Computed values

When a surface Ta atom (bonded to 10 Ta, and to F of the adsorbate; 0.1 Å above the adsorbate-free surface's top heavy atom; one of 6 alike) beside reacted WF6 (split into F4W (on Ta) and 2 × F (on Ta)) on clean Ta(110) (areal coverage of 0.81 per square nanometer) is calculated with r2SCAN+rVV10 (remark: other products may be lower), the lower end of the Ta–Ta bond-length range is 2.79 angstrom, the maximum bond distance r_max(Ta–Ta) is 3.30 angstrom and the distance from surface Ta to the bonded F atom of the adsorbate is 2.29 angstrom.